DFT results

| Formula | System | Functional | Remark | Result |
|---|---|---|---|---|
| dimerized Si(100)-(2×1) with one terminal Si-H bond per dimer atom | etch step (*Si)2(*SiH)Si• + CF3I(g) → (*Si)2(*SiH)SiI + CF3(g) (the dangling bond taking I from CF3I), computational cell spanning 1.18 nm² in the surface plane | HSE06-D3(BJ)//r²SCAN+rVV10 | for a side route, as the step probably has no barrier; its k-points omit Γ, so the gap may be too wide | calculated electronic band gap of the thin slab in the transition structure, with surface states included 1.01 eV |
| monoclinic HfO2(-111) hydroxylated to 2.3 terminal OH/nm² and 2.3 bridging OH/nm², with 2.3 H2O/nm² | reaction O-H* + AlCl3 → O-AlCl2* + HCl (first ligand exchange), calculated in a cell of 1.31 square nanometers | HSE06-D3(BJ)//r²SCAN+rVV10 | - | calculated thin-slab band gap including surface states before the reaction 5.85 eV; highest occupied orbital energy E_HOMO of the unreacted slab (vacuum level at zero) -7.28 eV; vacuum-referenced LUMO level of the slab prior to the reaction -1.43 eV |
| otherwise clean Si(001)-2×1 with a top layer of Ge | reaction SbH* → Sb* + H* (decomposition of an adsorbed fragment; the group's H moves to a surface Ge atom that is bonded to its site) bridging neighbouring atoms of two dimers in one row (Ge and Ge), calculated in a cell of 2.36 square nanometers | HSE06-D3(BJ)//r²SCAN+rVV10 | a state with two lone dangling bonds may have a lower, spin-polarized form; its k-points omit Γ, so the gap may be too wide | calculated band gap of the thin slab with adsorbed products (surface states included) 0.91 eV |
| amorphous Si3N4 with 4.3 F and 4.3 NH per nm² | etch step (*N)SiF3 + CF4(g) → *N(CF3) + SiF4(g) (CF4 breaking the last Si-N back bond; once the site has reacted with 2 HF), at the Si that starts bonded to F at 1.57, F at 1.58, F at 1.58 and N at 1.67 Å, whose 1.67 Å bond breaks, 1.16 nm² cell | HSE06-D3(BJ)//r²SCAN+rVV10 | one patch of a glass that a learned potential made; one site of one small amorphous model; the surface is metastable, as it has a lower form | calculated band gap of the thin slab before the reaction step, including surface states 5.08 eV; slab valence band maximum (VBM) including surface states, relative to vacuum, before reaction -6.86 eV; E_LUMO − E_vac of the slab before reaction -1.79 eV |
| hydroxylated α-cristobalite SiO2(101) (single silanols, 4.9 OH/nm²) | reaction Mg-O-H* + Ti(OMe)4 → Mg-O-Ti(OMe)3* + MeOH (next cycle's ligand exchange; following O-H* + MgCp2 → O-Mg(C5H5)* + CpH and then O-Mg(C5H5)* + H2O → O-Mg(OH)* + CpH; the grafted Mg is bonded to two O and one OH of the surface), calculated in a cell of 1.63 square nanometers | r²SCAN+rVV10 | the starting surface has a lower form | calculated thin-slab band gap including surface states before the reaction 5.62 eV; calculated thin-slab band gap with surface states for the activated complex 3.82 eV; calculated thin-slab band gap including surface states after the reaction and removal of any gaseous product 4.52 eV |
| otherwise bare GaP(110) surface | reaction C2H5* + H* → C2H6(g) (recombinative desorption) at two top atoms that face each other across a trough (Ga-C2H5 and P-H), calculated in a cell of 1.25 square nanometers | HSE06-D3(BJ)//r²SCAN+rVV10 | its k-points omit Γ, so the gap may be too wide | calculated thin-slab band gap including surface states before the reaction 2.23 eV; highest occupied orbital energy E_HOMO of the unreacted slab (vacuum level at zero) -5.80 eV; vacuum-referenced LUMO level of the slab prior to the reaction -3.57 eV; calculated thin-slab band gap with surface states for the activated complex 2.25 eV; calculated thin-slab band gap including surface states after the reaction and removal of any gaseous product 2.34 eV; top of the slab's occupied states referenced to vacuum after the step once any gaseous product has left -6.03 eV |
| monoclinic ZrO2(001) hydroxylated to 7.5 bridging OH/nm² | reaction O-Zr(NMe2)3* + H2O → O-Zr(NMe2)2(OH)* + HNMe2 (co-reactant's ligand exchange; following O-H* + Zr(NMe2)4 → O-Zr(NMe2)3* + HNMe2; the grafted Zr is bonded to two O and one OH of the surface), calculated in a cell of 1.07 square nanometers | HSE06-D3(BJ)//r²SCAN+rVV10 | - | calculated thin-slab band gap including surface states before the reaction 3.47 eV; highest occupied orbital energy E_HOMO of the unreacted slab (vacuum level at zero) -5.38 eV; vacuum-referenced LUMO level of the slab prior to the reaction -1.92 eV; calculated thin-slab band gap with surface states for the activated complex 4.06 eV; calculated thin-slab band gap including surface states after the reaction and removal of any gaseous product 4.17 eV; top of the slab's occupied states referenced to vacuum after the step once any gaseous product has left -5.89 eV |
| bare Ge(111), with adatoms and rest atoms (2×2) | etch step Cl2(g) → 2 Cl (each on 1 Ge) (Cl2 breaking its Cl-Cl bond), computational cell spanning 1.66 nm² in the surface plane | HSE06-D3(BJ)//r²SCAN+rVV10 | its k-points omit Γ, so the gap may be too wide | calculated band gap of the thin slab before the reaction step, including surface states 0.86 eV; slab valence band maximum (VBM) including surface states, relative to vacuum, before reaction -4.87 eV; E_LUMO − E_vac of the slab before reaction -4.01 eV; calculated thin-slab band gap including surface states with the products adsorbed 0.79 eV |
| (10-10) face of AlN with all outermost Al singly NH2-terminated and all outermost N singly H-terminated | reaction N-AlCl2* + NH2 → N-AlCl(NH2)* + Cl (ligand's substitution by a radical; following N-H* + AlCl3 → N-AlCl2* + HCl; the grafted Al is bonded to one N and two NH2 of the surface), calculated in a cell of 0.93 square nanometers | HSE06-D3(BJ)//r²SCAN+rVV10 | - | calculated thin-slab band gap including surface states before the reaction 4.76 eV; highest occupied orbital energy E_HOMO of the unreacted slab (vacuum level at zero) -6.83 eV; vacuum-referenced LUMO level of the slab prior to the reaction -2.08 eV; calculated thin-slab band gap with surface states for the activated complex 3.06 eV; calculated thin-slab band gap including surface states after the reaction and removal of any gaseous product 4.81 eV; top of the slab's occupied states referenced to vacuum after the step once any gaseous product has left -6.38 eV |
| amorphous Si2N2O with 1.7 NH2, 3.4 OH and 3.4 NH per nm² | etch step (*N)(*O)2SiF + HF(g) → (*N)(*O)SiF2 + *OH (HF breaking the Si-O back bond, with a neighbouring group of the surface as the proton's relay), at the Si that starts bonded to F at 1.59, O at 1.62, O at 1.62 and N at 1.70 Å, whose 1.62 Å bond breaks, 1.18 nm² cell | HSE06-D3(BJ)//r²SCAN+rVV10 | its edge-sharing tetrahedra may be unusually reactive; one patch of a glass that a learned potential made; one site of one small amorphous model; the surface is metastable, as it has a lower form | calculated thin-slab band gap including surface states with the products adsorbed 5.28 eV |
| amorphous Al2O3 with no adsorbates or capping groups | etch step ClF3(g) → ClF2 (on 1 Al and 1 O) + F (on 1 Al) (ClF3 breaking its Cl-F bond), computational cell spanning 1.11 nm² in the surface plane | HSE06-D3(BJ)//r²SCAN+rVV10 | one patch of a glass that a learned potential made | calculated band gap of the thin slab before the reaction step, including surface states 5.36 eV; slab valence band maximum (VBM) including surface states, relative to vacuum, before reaction -8.05 eV; E_LUMO − E_vac of the slab before reaction -2.69 eV |